{"compound": "CaF₂ (bulk)", "space_group": "Fm-3m", "system": "etch reaction CaF2(s) + H2(g) → CaHF(g) + HF(g)", "method": "r2SCAN+rVV10", "total reaction energy per atom removed [eV]": 6.90}
{"compound": "Si₀.₇₅Ge₀.₂₅(110)/SiO₂ heterostructure with the Si₀.₇₅Ge₀.₂₅ epitaxially strained to Si", "system": "O atom (bonded to 1 P at 1.59 Å and 1 Si at 1.60 Å with an angle of 159°; bonded to the added P; 3.9 Å into the amorphous SiO2 from the interface) at a Si dangling bond (backed by three O) with P in place of the Si (charge 0; 4.3 Å into the amorphous SiO2 from the interface) in a stack", "method": "HSE", "remark": "one small model of the interface", "oxygen partial atomic charge (IAO scheme, ground state) [e]": -0.88}
{"compound": "InGaZnO₄ with an amorphous structure", "system": "Ga atom (bonded to 4 O; 3.57 Å from the defect) at an O vacancy holding one H (charge -1; as H on metal; the missing O was bonded to 3 In; nearest metals In at 1.7 Å, In at 1.8 Å, In at 2.2 Å, Zn at 3.1 Å and In at 3.2 Å)", "method": "r²SCAN", "remark": "such values missed their lab check; a learned potential made the glass; it may ionize in a larger cell; metals trap two of the electrons, and in HSE06 such forms are almost never as stable as charge +1", "C_Q(⁷¹Ga) [MHz]": -16.1, "EFG asymmetry parameter η": 0.35}
{"compound": "cubic InP", "space_group": "F4̄3m", "system": "Va_P–Be_In complex, charge +2, C3v symmetry, further mode above the host's phonon bands: the 2nd highest of 2 calculated, largest on a P with 4 In as neighbours", "method": "r²SCAN", "remark": "the defect has a further local mode, which wasn't calculated; further local modes may be missing", "harmonic frequency [cm-1]": 355}
{"compound": "hydroxylated wurtzite ZnO(0001), with 5.6 bridging OH per nm²", "system": "surface O atom (bonded to H and 2 Zn; accepting an H bond from O; 0.2 Å above the adsorbate-free surface's top heavy atom) beside intact adsorbed SiHCl3, coverage 0.92 per nm²", "method": "r2SCAN on r2SCAN+rVV10 geometries", "remark": "the slab has an unscreened polarization field; at best metastable, as a reacted form is lower; a bond of the surface opens", "ground-state q_Bader(O) [e]": -1.29, "final-state partial charge on O from Bader analysis, including the charge of the core hole [e]": -0.80}
{"compound": "bixbyite In₂O₃", "space_group": "Ia3̄", "system": "Si_In–Mg_In complex, charge +1, spin 1/2, on the In site with 6 O at a mean 2.18 Å and the In site with 6 O at a mean 2.19 Å, about C1 symmetry, nucleus: O with 1 Mg at 2.13 Å and 2 In at 2.13 to 2.24 Å, with the most spin", "method": "PBEsol on HSE06 geometries", "remark": "a lower, rearranged state exists", "isotropic ¹⁷O hyperfine constant A_iso [MHz]": -25.4, "electron–nuclear dipolar coupling constant T for ¹⁷O (A∥ = A_iso + 2T) [MHz]": -93.7, "quadrupolar coupling constant χ of oxygen-17 [MHz]": -8.51, "spin density integrated over the atom's Voronoi cell [electrons]": 0.637}
{"compound": "amorphous SiO2 with 4.1 OH per nm²", "system": "reaction O-H* + O-GaCl2* → (O)2GaCl* + HCl (later ligand exchange; following O-H* + GaCl3 → O-GaCl2* + HCl; the grafted Ga is bonded to one O and one OH of the surface), 1.45 nm² cell", "method": "transition-state theory on HSE06-D3(BJ)//r2SCAN+rVV10", "remark": "r2SCAN+rVV10 missed its lab check on barriers; one patch of a glass that a learned potential made; the products lie above the transition state", "log₁₀(k/s⁻¹) for barrier crossing at 100 °C": -5.4, "log₁₀(k/s⁻¹) for barrier crossing at 200 °C": -1.4, "log₁₀(k/s⁻¹) for barrier crossing at 300 °C": 1.2, "log₁₀(k/s⁻¹) for barrier crossing at 400 °C": 3.0}
{"compound": "amorphous Ga-Zn oxide (Ga:Zn = 1:5)", "system": "Zn atom (bonded to 4 O; 3.65 Å from the defect) at interstitial H (charge -1; as H on metal; nearest metals Zn at 1.7 Å, Ga at 1.8 Å, Zn at 2.2 Å, Zn at 3.0 Å and Zn at 3.1 Å)", "method": "r²SCAN", "remark": "not checked against measurements; a learned potential made the glass; usually not the lowest form at this charge; without the cell's charged background, about 0.2 eV higher per unit of positive charge; with the core hole its sign may differ", "initial-state Zn 1s core-level binding energy shift relative to the Zn average in the defect-free film [eV]": -0.06, "change in the atom's initial-state Zn 1s binding energy on introducing the defect [eV]": -0.11}